First-principles data

Si at the Σ17 (530)[001] symmetric tilt grain boundary in bcc W, substituting for W 0.6 Å from the boundary plane, one solute atom per 0.88 nm² by r²SCAN (remark: this method missed its lab check) → energy change on moving the solute from a substitutional site in bulk W to the segregation site -1.24 eV